Computed values

| Compound | Symmetry | System | Functional | Remark | Result |
|---|---|---|---|---|---|
| MoAl5 | P6322, hexagonal | (10-10) slab, 12.7 Å slab | PBEsol | - | mean density of states in a window of roughly ±0.2 eV centred on EF 0.342 states/eV per atom |
| B2 RuSi | - | (110) slab, 6.1 Å slab | r2SCAN | - | E_vac − EF 4.92 eV |
| m-HfO2 | - | (010) slab, 10.4 Å slab | RPBE | - | ionization potential 3.46 eV |
| TaMoS2Te2 | P-6m2, hexagonal | Mo-site Ga (Ga_Mo), 1 of 4 replaced | PET-MAD-S 1.6 (machine-learned potential) | doubtful: it includes the strain energy of another functional's geometry | energy of substitution 3.08 eV |